Computed values

Crystal, Symmetry, Method, Calculated E_gap [eV]
Mg3Pd4Zn2, P-3m1, HSE06, 0.00